formula & case & method & TS C···H distance (bond cleavage) [angstrom] & TS imaginary mode frequency with a frozen slab (absolute value) [cm-1] & net Bader charge on the adsorbate in the activated complex [e] & ΔE_ZPE‡ for the forward reaction [eV] \\
\hline
the reaction Ru(CH3)Cp(CO)2* → Ru(cyclo[CCHCHCHCH])(CH3)(CO)2* + H* on Ru(0001) precovered with 1.9 (Cp) per nm² & 1.59 nm² cell & rev-vdW-DF2 & 1.48 & 837 & -1.33 & -0.16 \\